Calculated properties

r2SCAN run on Ti5Cu in Cmmm, (100) surface, 4.0 Å film finished: surface energy γ = 1.74 J/m²
r2SCAN run on Ca4GeS5 in No. 79, (1 0 0) surface, 8.9 Å thin film finished: surface energy γ = 0.57 J/m²
rVV10 run on BiIrS in No. 29, (1 0 0) surface, 12.3 Å thin film (remark: doubtful: it includes the strain energy of another functional's geometry) finished: surface energy γ = 1.13 J/m²
HISS run on PdTa5 in No. 123, (1 1 0) surface, 9.3 Å thin film (remark: doubtful: it includes the strain energy of another functional's geometry) finished: surface energy γ = 2.73 J/m²
r²SCAN+rVV10 run on HfGa2-type Al2Ti, (0 0 1) surface, 18.1 Å thin film (remark: doubtful: it includes the strain energy of another functional's geometry) finished: surface energy γ = 1.90 J/m²
HSE06 run on In5Pt in No. 140, (1 0 0) surface, 7.0 Å thin film (remark: doubtful: it includes the strain energy of another functional's geometry) finished: surface energy γ = 0.56 J/m²
MACE-MPA-0 (machine-learned potential) run on Sn4NiLa2 in No. 38, (0 1 0) surface, 6.8 Å thin film finished: surface energy γ = 0.91 J/m²
PET-OMat-S (machine-learned potential) run on Ga2Pd3Mn in No. 123, (1 1 0) surface, 4.4 Å thin film finished: surface energy γ = 0.91 J/m²
r²SCAN+rVV10 run on Co5Ta in No. 65, (1 0 0) surface, 3.6 Å thin film finished: surface energy γ = 2.87 J/m²
r2SCAN run on Ni4Co4Mn in No. 139, (1 0 0) surface, 14.8 Å thin film finished: surface energy γ = 2.50 J/m²
r2SCAN run on Bi2NiZr4 in No. 140, (1 0 1) surface, 11.5 Å thin film finished: surface energy γ = 1.42 J/m²
HISS run on TiRu3Al2 in P4/mmm, (110) surface, 8.5 Å film (remark: doubtful: it includes the strain energy of another functional's geometry) finished: surface energy γ = 2.78 J/m²